Computed values

[DFT-HSE06] CsRbMnI6 (F-43m, no. 216): largest spin moment on one atom = 4.094 μB, energy of mixing from Rb2MnI6 and Cs2MnI6 in the Fm-3m structure = 0.809 meV/atom
[DFT-HSE06] NiPtO3 (R-3), (11-20) surface, 10.3 Å film (remark: not the ground state): largest spin moment on one atom = 1.712 μB